DFT results

DFT (r2SCAN) run on SnO2 (P42/mnm) doped on the Sn site at an atomic ratio Mo/(Mo+Sn) of 4.17% (1.1×10²¹ cm⁻³), periodic array of neutral dopants, at the undoped r2SCAN lattice, no spin-orbit coupling (remark: not checked against measurements; dopant states pin the Fermi level, so the carrier count is an estimate) finished: energy shift of the top of the valence band on doping, with the cores of the host atoms lined up = -0.006 eV, band-unfolding weight of the VBM state = 100 %, Mo share of the VB edge = 0.0 %, exchange splitting of the valence band maximum (minority minus majority spin) = 0.005 eV, CBM shift upon doping, with host-core alignment = 0.143 eV, spectral weight retained by the conduction band edge = 95 %
DFT (r2SCAN) run on Si3Ge (P-4m2) with Sb on 2.08% of the Ge sites (2.5×10²⁰ cm⁻³), ordered alloy, periodic array of neutral dopants, at the undoped r2SCAN lattice, no spin-orbit coupling (remark: not checked against measurements) finished: energy shift of the top of the valence band on doping, with the cores of the host atoms lined up = -0.013 eV, band-unfolding weight of the VBM state = 99 %, Sb share of the VB edge = 0.7 %, CBM shift upon doping, with host-core alignment = -0.047 eV, spectral weight retained by the conduction band edge = 98 %, fraction of the conduction band edge state on antimony = 2.6 %
LAK on r2SCAN geometries run on GaAs:C (F-43m, N_C = 6.9×10²⁰ cm⁻³, 3.12% of As sites), periodic array of neutral dopants, at the undoped r2SCAN lattice, no spin-orbit coupling (remark: not checked against measurements) finished: energy shift of the top of the valence band on doping, with the cores of the host atoms lined up = 0.037 eV, band-unfolding weight of the VBM state = 98 %, C share of the VB edge = 1.8 %, CBM shift upon doping, with host-core alignment = -0.171 eV, spectral weight retained by the conduction band edge = 77 %, fraction of the conduction band edge state on carbon = 3.8 %
DFT (r2SCAN) run on As-doped 4H-SiC (P6₃mc, 0.781% of C sites substituted, 3.8×10²⁰ cm⁻³), periodic array of neutral dopants, site beside 4 Si (hexagonal), at the undoped r2SCAN lattice, site symmetry 3m, no spin-orbit coupling (remark: not checked against measurements; another form is close in energy, and other methods may prefer it) finished: energy shift of the top of the valence band on doping, with the cores of the host atoms lined up = 0.012 eV, band-unfolding weight of the VBM state = 98 %, As share of the VB edge = 1.7 %, CBM shift upon doping, with host-core alignment = -0.053 eV, spectral weight retained by the conduction band edge = 92 %, fraction of the conduction band edge state on arsenic = 1.0 %
HSE06 on r2SCAN geometries run on Si3Ge:Ga (P-4m2, [Ga] = 7.5×10²⁰ cm⁻³, 2.08% of Si sites), ordered alloy, periodic array of neutral dopants, site beside 2 Si and 2 Ge, at the undoped r2SCAN lattice, site symmetry mm2, no spin-orbit coupling (remark: not checked against measurements; another form is close in energy, and other methods may prefer it) finished: energy shift of the top of the valence band on doping, with the cores of the host atoms lined up = 0.155 eV, band-unfolding weight of the VBM state = 96 %, Ga share of the VB edge = 3.6 %, CBM shift upon doping, with host-core alignment = 0.060 eV, spectral weight retained by the conduction band edge = 99 %, fraction of the conduction band edge state on gallium = 1.2 %
TASK on r2SCAN geometries run on 3C-SiC crystal (F-43m) with 3.0×10²¹ phosphorus atoms per cubic centimeter incorporated on 6.25% of its silicon sites, periodic array of neutral dopants, at the undoped r2SCAN lattice, no spin-orbit coupling (remark: not checked against measurements) finished: energy shift of the top of the valence band on doping, with the cores of the host atoms lined up = -0.103 eV, band-unfolding weight of the VBM state = 98 %, P share of the VB edge = 1.8 %, CBM shift upon doping, with host-core alignment = -0.165 eV, spectral weight retained by the conduction band edge = 99 %, fraction of the conduction band edge state on phosphorus = 8.1 %
LAK on r2SCAN geometries run on Si3Ge (P-4m2) with Ga on 4.17% of the Si sites (1.5×10²¹ cm⁻³), ordered alloy, periodic array of neutral dopants, site beside 2 Si and 2 Ge, at the undoped r2SCAN lattice, site symmetry mm2, no spin-orbit coupling (remark: not checked against measurements; another form is close in energy, and other methods may prefer it) finished: energy shift of the top of the valence band on doping, with the cores of the host atoms lined up = 0.221 eV, band-unfolding weight of the VBM state = 93 %, Ga share of the VB edge = 7.1 %, CBM shift upon doping, with host-core alignment = 0.113 eV, spectral weight retained by the conduction band edge = 98 %, fraction of the conduction band edge state on gallium = 2.4 %
TASK on r2SCAN geometries run on Si3Ge:Sb (P-4m2, [Sb] = 7.5×10²⁰ cm⁻³, 6.25% of Ge sites), ordered alloy, periodic array of neutral dopants, at the undoped r2SCAN lattice, no spin-orbit coupling (remark: not checked against measurements) finished: energy shift of the top of the valence band on doping, with the cores of the host atoms lined up = -0.047 eV, band-unfolding weight of the VBM state = 100 %, Sb share of the VB edge = 2.7 %, CBM shift upon doping, with host-core alignment = -0.148 eV, spectral weight retained by the conduction band edge = 96 %, fraction of the conduction band edge state on antimony = 5.8 %